First-principles data

1. Nb10Pb7 (P-31m): hybrid DFT (HSE06) density of states within about 0.4 eV of the Fermi level 0.478 states/eV per atom, shear modulus (Hill average) 49.67 GPa, Young's modulus (Hill average) 130.7 GPa, elastic constant C11 193.8 GPa, elastic constant C12 108.2 GPa, elastic constant C13 79.58 GPa